{"formula": "amorphous oxide of Ga and Zn in the atomic ratio 1:1", "case": "O atom (bonded to 3 Ga; 3.91 Å from the defect) at an O vacancy (charge +2; the missing O was bonded to 1 Ga and 3 Zn; nearest metals Ga at 2.2 Å, Zn at 2.7 Å, Zn at 2.8 Å, Zn at 2.8 Å and Zn at 3.1 Å)", "xc": "DFT (r2SCAN)", "remark": "not checked against measurements; a learned potential made the glass; includes a lasting rearrangement of the glass; without the cell's charged background, about 0.2 eV higher per unit of positive charge; with the core hole its sign may differ", "initial-state O 1s binding-energy shift (relative to its element's mean in the defect-free film) [eV]": 0.58, "initial-state O 1s binding-energy shift (relative to the same atom without the defect) [eV]": 0.31}
{"formula": "amorphous oxide of In and Zn in the atomic ratio 1:1", "case": "O atom (bonded to 3 In and 1 Zn; 3.93 Å from the defect) at interstitial H (charge -1; as H on metal; nearest metals In at 1.8 Å, In at 1.9 Å, Zn at 2.9 Å, Zn at 3.0 Å and Zn at 3.2 Å)", "xc": "DFT (r2SCAN)", "remark": "not checked against measurements; a learned potential made the glass; usually not the lowest form at this charge; without the cell's charged background, about 0.2 eV higher per unit of positive charge; with the core hole its sign may differ", "initial-state O 1s binding-energy shift (relative to its element's mean in the defect-free film) [eV]": 0.14, "initial-state O 1s binding-energy shift (relative to the same atom without the defect) [eV]": -0.12}
{"formula": "a-InGaZnO (In:Ga:Zn = 1:1:2)", "case": "O atom (bonded to 1 Ga and 3 Zn; 3.17 Å from the defect) at an O vacancy (charge +2; the missing O was bonded to 1 Ga and 3 Zn; nearest metals Zn at 2.1 Å, Zn at 2.3 Å, Ga at 2.9 Å, Zn at 2.9 Å and Zn at 3.4 Å)", "xc": "DFT (r2SCAN)", "remark": "not checked against measurements; a learned potential made the glass; without the cell's charged background, about 0.2 eV higher per unit of positive charge; with the core hole its sign may differ", "initial-state O 1s binding-energy shift (relative to its element's mean in the defect-free film) [eV]": 0.40, "initial-state O 1s binding-energy shift (relative to the same atom without the defect) [eV]": -0.13}
{"formula": "amorphous In-Ga oxide (In:Ga = 1:5)", "case": "O atom (bonded to 3 Ga; 2.87 Å from the defect) at interstitial H (charge -1; as H on metal; nearest metals Ga at 1.6 Å, Ga at 2.3 Å, Ga at 2.4 Å, Ga at 2.9 Å and In at 3.2 Å)", "xc": "DFT (r2SCAN)", "remark": "not checked against measurements; a learned potential made the glass; usually not the lowest form at this charge; without the cell's charged background, about 0.2 eV higher per unit of positive charge; with the core hole its sign may differ", "initial-state O 1s binding-energy shift (relative to its element's mean in the defect-free film) [eV]": -0.36, "initial-state O 1s binding-energy shift (relative to the same atom without the defect) [eV]": -0.16}
{"formula": "amorphous oxide of Ga and Zn in the atomic ratio 2:1", "case": "O atom (bonded to 3 Ga; 3.11 Å from the defect) at an O vacancy (charge +2; the missing O was bonded to 2 Ga and 1 Zn; nearest metals Zn at 2.4 Å, Ga at 2.5 Å, Ga at 2.8 Å, Ga at 2.9 Å and Zn at 3.3 Å)", "xc": "DFT (r2SCAN)", "remark": "not checked against measurements; a learned potential made the glass; without the cell's charged background, about 0.2 eV higher per unit of positive charge; with the core hole its sign may differ", "initial-state O 1s binding-energy shift (relative to its element's mean in the defect-free film) [eV]": 0.07, "initial-state O 1s binding-energy shift (relative to the same atom without the defect) [eV]": -0.04}
{"formula": "amorphous In-Zn oxide (In:Zn = 1:3)", "case": "O vacancy holding one H (charge +1)", "xc": "DFT (r2SCAN)", "remark": "not checked against measurements; a learned potential made the glass; without the cell's charged background, about 0.2 eV higher per unit of positive charge; with the core hole its sign may differ; some sites aren't minima in HSE06; some sites include a lasting rearrangement of the glass", "initial-state O 1s binding-energy shift (averaged over the O within 4 Å of the defect, relative to the same atoms without it, mean over 21 sites) [eV]": 0.11, "initial-state O 1s binding-energy shift (averaged over the O within 4 Å of the defect, relative to the same atoms without it, lowest of 21 sites) [eV]": 0.03, "initial-state O 1s binding-energy shift (averaged over the O within 4 Å of the defect, relative to the same atoms without it, highest of 21 sites) [eV]": 0.21}
{"formula": "a-InGaZnO (In:Ga:Zn = 2:1:2)", "case": "O atom (bonded to 1 In and 2 Zn; 1.67 Å from the defect) at interstitial H (charge +1; as a hydroxyl; nearest metals Zn at 2.5 Å, Ga at 2.5 Å, Zn at 2.5 Å, In at 2.7 Å and In at 2.7 Å)", "xc": "DFT (r2SCAN)", "remark": "not checked against measurements; a learned potential made the glass; includes a lasting rearrangement of the glass; without the cell's charged background, about 0.2 eV higher per unit of positive charge; with the core hole its sign may differ", "initial-state O 1s binding-energy shift (relative to its element's mean in the defect-free film) [eV]": -0.68, "initial-state O 1s binding-energy shift (relative to the same atom without the defect) [eV]": 0.09}
{"formula": "amorphous oxide of Ga and Zn in the atomic ratio 5:1", "case": "O atom (bonded to 2 Ga and 1 Zn; 2.41 Å from the defect) at an O vacancy holding two H (charge +2; as one H on metal and a hydroxyl; the missing O was bonded to 3 Ga; nearest metals Ga at 1.9 Å, Ga at 2.0 Å, Ga at 2.1 Å, Zn at 3.0 Å and Ga at 3.1 Å)", "xc": "DFT (r2SCAN)", "remark": "not checked against measurements; a learned potential made the glass; without the cell's charged background, about 0.2 eV higher per unit of positive charge; with the core hole its sign may differ", "initial-state O 1s binding-energy shift (relative to its element's mean in the defect-free film) [eV]": -0.01, "initial-state O 1s binding-energy shift (relative to the same atom without the defect) [eV]": 0.26}
{"formula": "amorphous In-Ga-Zn oxide (In:Ga:Zn = 5:1:3)", "case": "O atom (bonded to 3 In and 1 Zn; to 3 In without the defect; 3.63 Å from the defect) at an O vacancy with one H 3.7 Å away (charge +1; as H on metal; the missing O was bonded to 3 In and 1 Zn; the metals nearest to the vacant site are Zn at 1.6 Å, In at 2.1 Å, In at 2.6 Å, Zn at 3.0 Å and In at 3.0 Å)", "xc": "DFT (r2SCAN)", "remark": "not checked against measurements; a learned potential made the glass; without the cell's charged background, about 0.2 eV higher per unit of positive charge; with the core hole its sign may differ", "initial-state O 1s binding-energy shift (relative to its element's mean in the defect-free film) [eV]": -0.34, "initial-state O 1s binding-energy shift (relative to the same atom without the defect) [eV]": -0.09}
{"formula": "amorphous In-Ga oxide (In:Ga = 3:1)", "case": "O atom (bonded to 2 In and 1 Ga; to 3 In and 1 Ga without the defect; 3.02 Å from the defect) at an O vacancy holding one H (charge +1; as H on metal; the missing O was bonded to 4 In; nearest metals In at 1.9 Å, In at 2.3 Å, In at 2.6 Å, In at 2.8 Å and In at 3.3 Å)", "xc": "DFT (r2SCAN)", "remark": "not checked against measurements; a learned potential made the glass; without the cell's charged background, about 0.2 eV higher per unit of positive charge; with the core hole its sign may differ", "initial-state O 1s binding-energy shift (relative to its element's mean in the defect-free film) [eV]": -0.27, "initial-state O 1s binding-energy shift (relative to the same atom without the defect) [eV]": -0.04}
{"formula": "amorphous oxide of In and Zn in the atomic ratio 2:1", "case": "O atom (bonded to 4 In; 2.93 Å from the defect) at an O vacancy holding one H (charge -1; as H on metal; the missing O was bonded to 3 In; nearest metals In at 1.7 Å, In at 2.3 Å, In at 2.5 Å, In at 3.0 Å and In at 3.0 Å)", "xc": "DFT (r2SCAN)", "remark": "not checked against measurements; a learned potential made the glass; the structure isn't a minimum in HSE06; it may ionize in a larger cell; metals trap two of the electrons, and in HSE06 such forms are almost never as stable as charge +1; without the cell's charged background, about 0.2 eV higher per unit of positive charge; with the core hole its sign may differ", "initial-state O 1s binding-energy shift (relative to its element's mean in the defect-free film) [eV]": 0.05, "initial-state O 1s binding-energy shift (relative to the same atom without the defect) [eV]": -0.09}
{"formula": "non-crystalline Ga2O3", "case": "O atom (bonded to 3 Ga; 3.68 Å from the defect) at an O vacancy (charge +2; the missing O was bonded to 3 Ga; nearest metals Ga at 1.6 Å, Ga at 2.1 Å, Ga at 2.2 Å, Ga at 3.1 Å and Ga at 3.3 Å)", "xc": "DFT (r2SCAN)", "remark": "not checked against measurements; a learned potential made the glass; includes a lasting rearrangement of the glass; without the cell's charged background, about 0.2 eV higher per unit of positive charge; with the core hole its sign may differ", "initial-state O 1s binding-energy shift (relative to its element's mean in the defect-free film) [eV]": -0.12, "initial-state O 1s binding-energy shift (relative to the same atom without the defect) [eV]": 0.04}
{"formula": "amorphous oxide of Ga and Zn in the atomic ratio 1:2", "case": "O atom (bonded to 4 Zn; 3.14 Å from the defect) at an O vacancy (charge +2; the missing O was bonded to 1 Ga and 3 Zn; nearest metals Ga at 2.1 Å, Zn at 2.4 Å, Zn at 2.4 Å, Zn at 2.6 Å and Zn at 3.3 Å)", "xc": "DFT (r2SCAN)", "remark": "not checked against measurements; a learned potential made the glass; includes a lasting rearrangement of the glass; without the cell's charged background, about 0.2 eV higher per unit of positive charge; with the core hole its sign may differ", "initial-state O 1s binding-energy shift (relative to its element's mean in the defect-free film) [eV]": 0.04, "initial-state O 1s binding-energy shift (relative to the same atom without the defect) [eV]": 0.10}
{"formula": "a-InGaZnO (In:Ga:Zn = 2:1:3)", "case": "O atom (bonded to 1 In, 1 Ga and 2 Zn; 3.62 Å from the defect) at an O vacancy holding one H (charge -1; as H on metal; the missing O was bonded to 1 In and 3 Zn; nearest metals In at 1.6 Å, Zn at 2.0 Å, Zn at 2.0 Å, Zn at 2.2 Å and Zn at 3.1 Å)", "xc": "DFT (r2SCAN)", "remark": "not checked against measurements; a learned potential made the glass; it may ionize in a larger cell; metals trap two of the electrons, and in HSE06 such forms are almost never as stable as charge +1; without the cell's charged background, about 0.2 eV higher per unit of positive charge; with the core hole its sign may differ", "initial-state O 1s binding-energy shift (relative to its element's mean in the defect-free film) [eV]": -0.74, "initial-state O 1s binding-energy shift (relative to the same atom without the defect) [eV]": -0.06}
{"formula": "amorphous oxide of In and Zn in the atomic ratio 1:2", "case": "O atom (bonded to 3 In; 3.70 Å from the defect) at an O vacancy (charge 0; the missing O was bonded to 2 In and 2 Zn; nearest metals In at 1.8 Å, Zn at 1.8 Å, Zn at 2.5 Å, In at 2.7 Å and Zn at 3.1 Å)", "xc": "DFT (r2SCAN)", "remark": "not checked against measurements; a learned potential made the glass; with the core hole its sign may differ", "initial-state O 1s binding-energy shift (relative to its element's mean in the defect-free film) [eV]": -0.49, "initial-state O 1s binding-energy shift (relative to the same atom without the defect) [eV]": -0.01}
{"formula": "amorphous In-Ga-Zn oxide (In:Ga:Zn = 4:1:1)", "case": "O atom (bonded to 2 In, 1 Ga and 1 Zn; 2.40 Å from the defect) at interstitial H (charge +1; as a hydroxyl; nearest metals In at 2.7 Å, Zn at 2.7 Å, Zn at 2.8 Å, In at 2.8 Å and In at 2.9 Å)", "xc": "DFT (r2SCAN)", "remark": "not checked against measurements; a learned potential made the glass; without the cell's charged background, about 0.2 eV higher per unit of positive charge; with the core hole its sign may differ", "initial-state O 1s binding-energy shift (relative to its element's mean in the defect-free film) [eV]": 0.57, "initial-state O 1s binding-energy shift (relative to the same atom without the defect) [eV]": 0.14}
{"formula": "a-InGaZnO (In:Ga:Zn = 2:3:1)", "case": "O atom (bonded to 2 In and 2 Zn; 3.14 Å from the defect) at an O vacancy with one H 2.5 Å away (charge -1; as H on metal; the missing O was bonded to 2 Ga and 1 Zn; the metals nearest to the vacant site are Ga at 1.4 Å, Zn at 1.6 Å, Ga at 2.9 Å, Ga at 3.4 Å and Zn at 3.4 Å)", "xc": "DFT (r2SCAN)", "remark": "not checked against measurements; a learned potential made the glass; metals trap two of the electrons, and in HSE06 such forms are almost never as stable as charge +1; without the cell's charged background, about 0.2 eV higher per unit of positive charge; with the core hole its sign may differ", "initial-state O 1s binding-energy shift (relative to its element's mean in the defect-free film) [eV]": -0.35, "initial-state O 1s binding-energy shift (relative to the same atom without the defect) [eV]": -0.08}
{"formula": "a-InGaZnO (In:Ga:Zn = 3:1:1)", "case": "O vacancy (charge +2)", "xc": "DFT (r2SCAN)", "remark": "not checked against measurements; a learned potential made the glass; without the cell's charged background, about 0.2 eV higher per unit of positive charge; with the core hole its sign may differ; some sites aren't minima in HSE06; some sites include a lasting rearrangement of the glass", "initial-state O 1s binding-energy shift (averaged over the O within 4 Å of the defect, relative to the same atoms without it, mean over 34 sites) [eV]": 0.21, "initial-state O 1s binding-energy shift (averaged over the O within 4 Å of the defect, relative to the same atoms without it, lowest of 34 sites) [eV]": -0.02, "initial-state O 1s binding-energy shift (averaged over the O within 4 Å of the defect, relative to the same atoms without it, highest of 34 sites) [eV]": 0.42}
{"formula": "amorphous oxide of In and Zn in the atomic ratio 5:1", "case": "O atom (bonded to 3 In and 1 Zn; 3.92 Å from the defect) at two interstitial H from a split H2 (charge 0; as one H on metal and a hydroxyl; the metals nearest to either H are In at 1.8 Å, Zn at 2.3 Å, Zn at 2.4 Å, In at 2.8 Å and In at 2.8 Å)", "xc": "DFT (r2SCAN)", "remark": "not checked against measurements; a learned potential made the glass; with the core hole its sign may differ", "initial-state O 1s binding-energy shift (relative to its element's mean in the defect-free film) [eV]": 0.50, "initial-state O 1s binding-energy shift (relative to the same atom without the defect) [eV]": -0.12}
{"formula": "a-InGaZnO (In:Ga:Zn = 1:2:1)", "case": "O atom (neighbours Ga at 1.84 Å (which has 4 O), Zn at 1.88 Å (4 O), Zn at 1.94 Å (3 O); 2.67 Å from the defect) at an O vacancy holding one H (charge -1; as H on metal; the missing O was bonded to 2 In and 1 Ga; nearest metals Zn at 1.6 Å, Ga at 1.7 Å, In at 2.3 Å, In at 2.5 Å and In at 3.7 Å)", "xc": "DFT (r2SCAN)", "remark": "not checked against measurements; a learned potential made the glass; metals trap two of the electrons, and in HSE06 such forms are almost never as stable as charge +1; without the cell's charged background, about 0.2 eV higher per unit of positive charge; with the core hole its sign may differ", "initial-state O 1s binding-energy shift (relative to its element's mean in the defect-free film) [eV]": -0.38, "initial-state O 1s binding-energy shift (relative to the same atom without the defect) [eV]": -0.81}
{"formula": "a-InGaZnO (In:Ga:Zn = 5:1:6)", "case": "O atom (bonded to 2 In and 2 Zn; 3.25 Å from the defect) at an O vacancy (charge 0; the missing O was bonded to 1 In, 1 Ga and 2 Zn; nearest metals Ga at 1.4 Å, Zn at 1.6 Å, Zn at 1.7 Å, In at 2.7 Å and Zn at 3.3 Å)", "xc": "DFT (r2SCAN)", "remark": "not checked against measurements; a learned potential made the glass; with the core hole its sign may differ", "initial-state O 1s binding-energy shift (relative to its element's mean in the defect-free film) [eV]": -0.19, "initial-state O 1s binding-energy shift (relative to the same atom without the defect) [eV]": 0.05}
{"formula": "amorphous In-Ga-Zn oxide (In:Ga:Zn = 2:1:1)", "case": "O atom (bonded to 1 In, 2 Ga and 1 Zn; to 2 In and 2 Ga without the defect; 2.81 Å from the defect) at two interstitial H from a split H2 (charge 0; as one H on metal and a hydroxyl; the metals nearest to either H are In at 1.7 Å, Zn at 2.5 Å, Ga at 2.6 Å, In at 2.6 Å and Ga at 3.0 Å)", "xc": "DFT (r2SCAN)", "remark": "not checked against measurements; a learned potential made the glass; the structure isn't a minimum in HSE06; with the core hole its sign may differ", "initial-state O 1s binding-energy shift (relative to its element's mean in the defect-free film) [eV]": -0.17, "initial-state O 1s binding-energy shift (relative to the same atom without the defect) [eV]": -0.51}
{"formula": "amorphous oxide of In and Ga in the atomic ratio 1:2", "case": "O atom (bonded to 1 In and 2 Ga; to 2 Ga without the defect; 3.00 Å from the defect) at an O vacancy holding two H (charge +2; as one H on metal and a hydroxyl; the missing O was bonded to 2 In and 1 Ga; nearest metals Ga at 1.9 Å, In at 2.7 Å, Ga at 3.0 Å, Ga at 3.2 Å and In at 3.4 Å)", "xc": "DFT (r2SCAN)", "remark": "not checked against measurements; a learned potential made the glass; without the cell's charged background, about 0.2 eV higher per unit of positive charge; with the core hole its sign may differ", "initial-state O 1s binding-energy shift (relative to its element's mean in the defect-free film) [eV]": -0.01, "initial-state O 1s binding-energy shift (relative to the same atom without the defect) [eV]": 1.16}
{"formula": "a-InGaZnO (In:Ga:Zn = 3:2:1)", "case": "O atom (bonded to 2 In and 1 Ga; 3.58 Å from the defect) at an O vacancy (charge +2; the missing O was bonded to 1 In and 2 Ga; nearest metals Ga at 1.7 Å, In at 2.4 Å, Ga at 2.9 Å, Ga at 3.0 Å and In at 3.4 Å)", "xc": "DFT (r2SCAN)", "remark": "not checked against measurements; a learned potential made the glass; includes a lasting rearrangement of the glass; without the cell's charged background, about 0.2 eV higher per unit of positive charge; with the core hole its sign may differ", "initial-state O 1s binding-energy shift (relative to its element's mean in the defect-free film) [eV]": 0.07, "initial-state O 1s binding-energy shift (relative to the same atom without the defect) [eV]": -0.11}